DFT results

We ran r²SCAN+SOC on the (100) surface of Au5Zn2 [C2/c] (12.7 Å film) and found that its vacuum work function is 4.7 eV.
When a (100)-oriented orthorhombic PbO2 surface [Pnma, orthorhombic] (film thickness 16.3 Å) is calculated with r2SCAN, the vacuum work function is 7.1 eV.
We ran MS1 on the (100) surface of Ag8Al3 [C2/m] (8.8 Å film) and found that its vacuum work function is 4.1 eV.
We ran LDA on a (11-20)-oriented rhombohedral LaNiCuGa surface [R3m, rhombohedral] (film thickness 10.5 Å) and found that its vacuum work function is 3.8 eV.
We ran r2SCAN on a (110)-oriented cubic Ti2CrCo surface [Fm-3m, cubic] (film thickness 4.2 Å) (remark: doubtful) and found that its vacuum work function is 4.3 eV.
We ran r²SCAN+rVV10 on a (100)-oriented tetragonal TiNi5Cu2 surface [I4/mmm, tetragonal] (film thickness 5.4 Å) and found that its vacuum work function is 4.8 eV.
We ran LDA on a silicon atom occupying a gallium lattice site (site 1 of 3) in a sheet of ordered In0.25Ga0.75Se (16.7% Si-doped) (remark: doubtful) and found that its vacuum work function is 4.1 eV.
When the (001) surface of NiSbS [P213] (5.9 Å film) is calculated with r2SCAN, the vacuum work function is 4.7 eV.
We ran r2SCAN on a (100)-oriented orthorhombic Nb2WMo4 surface [Fmm2, orthorhombic] (film thickness 6.3 Å) and found that its vacuum work function is 3.8 eV.
When the (010) surface of HfAu5 [Cmmm] (6.0 Å film) is calculated with vdW-DF-C09, the vacuum work function is 4.7 eV.
When a (110)-oriented cubic Cs2TlMnCl6 surface [Fm-3m, cubic] (film thickness 14.9 Å) is calculated with PBEsol, the vacuum work function is 5.1 eV.
We ran HSE06 on a (100)-oriented tetragonal CaHfIr surface [P4/nmm, tetragonal] (film thickness 4.5 Å) and found that its vacuum work function is 2.6 eV.
When a (10-10) thin film of TaAu5 (approximately 13 Å in thickness, {11-20}-oriented in the parent hexagonal frame, palladium in place of the outermost gold) is calculated with r2SCAN, the vacuum work function is 4.5 eV.
When a (100) thin film of CaCuP2 (thickness: approx. 10 Å, indexing: ordered cell, substitution: Y for outermost Ca) is calculated with r2SCAN, the vacuum work function is 4.4 eV.
We ran HSE06 on a (110) thin film of Ti6C5 (about 9 Å thick, with hafnium in place of the outermost titanium) and found that its vacuum work function is 2.4 eV.
We ran r²SCAN+SOC on a (100)-oriented tetragonal Zr2TiGa2 surface [P4/mbm, tetragonal] (film thickness 3.5 Å) and found that its vacuum work function is 3.9 eV.